1. C12H12N2Te2 [P-1], at 3 GPa: HSE06+D3 calculated VBM–CBM gap 2.0 eV
2. Ga3Se4 [R-3m]: optB88-vdW (remark: doubtful: it includes the strain energy of another functional's geometry) E_f -0.5 eV atom⁻¹
3. HfZrTa2NbC5 [Imm2], +3% biaxial strain in the (001) plane: GGA-PBEsol density of states N(E) averaged over approximately EF ± 0.2 eV 0.317 states/eV per atom, strain energy per atom 38.53 meV per atom, mean biaxial stress (tension positive) 17.04 GPa
4. CsMnFeCl6 [P-31c]: HSE (remark: not the ground state) calculated VBM–CBM gap 2.4 eV